At the PBEsol level, the titanium manganese germanide Ti7MnGe4 (C2/m) (+1.6% (001) biaxial strain) shows a longest distance from Mn to its first shell of neighbours of 2.580 Å and a strain normal to the (001) plane of -0.736 %.
At the r2SCAN level, intermetallic MnCo (Pmma) (at a pressure of 8 GPa) shows a longest distance from Mn to its first shell of neighbours of 2.441 Å and a change in volume of -2.423 %.
At the r2SCAN level, intermetallic MnGa (Cmcm) shows a longest distance from Mn to its first shell of neighbours of 3.016 Å.
According to r2SCAN, Ta8MnMo (P-1) (at 5 GPa) has a longest distance from Mn to its first shell of neighbours of 2.697 Å and a change in volume of -2.237 %.